First-principles data

At the HISS level, technetium at the hafnium position in monoclinic hafnia (P2₁/c, #14) (net spin 3 μB at charge 0 and 2 μB at charge -1) (remark: from an extrapolated curve; such barriers missed their lab check, and real ones can be far lower) shows an electron capture barrier Eb (classical, CCD, initial charge state q = 0) of 0.49 eV.